Crystal	Symmetry	Method	Result
La₆Cu₂Ag	Immm	r2SCAN	La 5d PDOS at EF (states/eV/La atom) 1.25; La 4f PDOS at EF (states/eV/La atom) 0.12; Cu 3d PDOS at EF (states/eV/Cu atom) 0.10; Ag 4d PDOS at EF (states/eV/Ag atom) 0.082
Fe₂Ni₈In	C2/m	r2SCAN	Fe 3d PDOS at EF (states/eV/Fe atom) 0.45; Ni 3d PDOS at EF (states/eV/Ni atom) 0.66; In 5s PDOS at EF (states/eV/In atom) 0.063; In 5p PDOS at EF (states/eV/In atom) 0.27
CaRuAl4Si2	P4/mmm	r2SCAN	Ca 3d PDOS at EF (states/eV/Ca atom) 0.17; Ru 4d PDOS at EF (states/eV/Ru atom) 0.40; Al 3p PDOS at EF (states/eV/Al atom) 0.19; Si 3p PDOS at EF (states/eV/Si atom) 0.18
CrSnS₂	C2/m	r2SCAN	Cr 3d PDOS at EF (states/eV/Cr atom) 0.10; Sn 5s PDOS at EF (states/eV/Sn atom) 0.11; Sn 5p PDOS at EF (states/eV/Sn atom) 0.30; S 3p PDOS at EF (states/eV/S atom) 0.097
CeCo₉Ga₄	I4/mcm	r2SCAN	Ce 5d PDOS at EF (states/eV/Ce atom) 0.52; Ce 4f PDOS at EF (states/eV/Ce atom) 2.75; Co 3d PDOS at EF (states/eV/Co atom) 0.96; Ga 4s PDOS at EF (states/eV/Ga atom) 0.033; Ga 4p PDOS at EF (states/eV/Ga atom) 0.36
La5Rh2Ag	I4/mcm	r2SCAN	La 5d PDOS at EF (states/eV/La atom) 1.16; La 4f PDOS at EF (states/eV/La atom) 0.12; Rh 4d PDOS at EF (states/eV/Rh atom) 0.25; Ag 4d PDOS at EF (states/eV/Ag atom) 0.045
BaAgIn2Sn	Imm2	r2SCAN	Ba 5d PDOS at EF (states/eV/Ba atom) 0.33; Ag 4d PDOS at EF (states/eV/Ag atom) 0.046; In 5s PDOS at EF (states/eV/In atom) 0.048; In 5p PDOS at EF (states/eV/In atom) 0.25; Sn 5s PDOS at EF (states/eV/Sn atom) 0.026; Sn 5p PDOS at EF (states/eV/Sn atom) 0.29
LiCr₃Cl₈	R3̄m	r2SCAN+U+rVV10	Cr 3d PDOS at EF (states/eV/Cr atom) 1.92; Cl 3p PDOS at EF (states/eV/Cl atom) 0.37
CaAgIn₂	Cmcm	r2SCAN	Ca 3d PDOS at EF (states/eV/Ca atom) 0.28; Ag 4d PDOS at EF (states/eV/Ag atom) 0.032; In 5s PDOS at EF (states/eV/In atom) 0.048; In 5p PDOS at EF (states/eV/In atom) 0.27
BaNi₆B₄	P3̄m1	r2SCAN	Ba 5d PDOS at EF (states/eV/Ba atom) 0.13; Ni 3d PDOS at EF (states/eV/Ni atom) 0.62; B 2p PDOS at EF (states/eV/B atom) 0.33
NiPt₂Zn	Cmmm	r2SCAN	Ni 3d PDOS at EF (states/eV/Ni atom) 1.11; Pt 5d PDOS at EF (states/eV/Pt atom) 0.35; Zn 3d PDOS at EF (states/eV/Zn atom) 0.008
BaAcMnS₄	Cmcm	r2SCAN	Ba 5d PDOS at EF (states/eV/Ba atom) 0.023; Mn 3d PDOS at EF (states/eV/Mn atom) 0.27; Ac 6d PDOS at EF (states/eV/Ac atom) 0.018; Ac 5f PDOS at EF (states/eV/Ac atom) 0.009; S 3p PDOS at EF (states/eV/S atom) 0.14